First-principles data

DFT-HSE06 predicts that Cs₂LaYZn₂Te₆ (C2/m) (remark: doubtful: it includes the strain energy of another functional's geometry) has a mixing enthalpy with respect to Cmcm CsLaZnTe$_3$ and Cmcm CsYZnTe$_3$ of 0.437 meV atom⁻¹.